Computed values

With BEEF-vdW on rev-vdW-DF2 geometries, we obtain for an ordered monolayer of the aminosilane C14H16F17NSi (O-H* + R-SiMe2(NMe2) → O-SiMe2R* + HNMe2, R = 1H,1H,2H,2H-perfluorodecyl) on hydroxylated wurtzite ZnO(0001), with 5.6 bridging OH per nm² (surface density 2.22 molecules per nm², 2 in each cell) (remark: this kind of calculation missed its lab check; the polar slab has an unscreened field; such changes were mostly too negative) a change in work function after coating, taken as the vacuum-level step with band bending neglected of 1.32 eV. With BEEF-vdW on rev-vdW-DF2 geometries, we obtain for an ordered monolayer of the thiol C11H25NS (R-SH → RS* + ½ H2, R = 11-aminoundecyl) on unmodified copper (100) (surface density 5.26 molecules per nm², 2 in each cell) (remark: this kind of calculation missed its lab check; without the metal adatoms that real thiolates bind; such changes were mostly too negative) a coating-induced work function change of -2.27 eV. Calculations on an ordered monolayer of the carboxylic acid C12H25NO2 (R-COOH → RCOO* + ½ H2, R = 11-aminoundecyl) on unmodified iridium (111) (surface density 5.24 molecules per nm², 1 in each cell) with r²SCAN+rVV10 on rev-vdW-DF2 geometries (remark: this kind of calculation missed its lab check; such changes were mostly too negative) yield a coating-induced work function change of -3.22 eV. With rev-vdW-DF2, we obtain for an ordered monolayer of the phosphonic acid C11H26NO3P (R-PO(OH)2 → RPO3H* + ½ H2, R = 11-aminoundecyl) on bare Rh(111) (3.22 molecules per nm², 1 per cell) (remark: this kind of calculation missed its lab check; such changes were mostly too negative) a coating-induced work function change of -1.98 eV. Calculations on an ordered monolayer of the sulfonic acid C10H5F17O3S (R-SO3H → RSO3* + H*, R = 1H,1H,2H,2H-perfluorodecyl, H* on a surface anion) on adsorbate-free GaN(10-10) (surface density 2.03 molecules per nm², 1 in each cell) with BEEF-vdW on rev-vdW-DF2 geometries (remark: this kind of calculation missed its lab check; such changes were mostly too negative) yield a change in work function after coating, taken as the vacuum-level step with band bending neglected of 0.52 eV.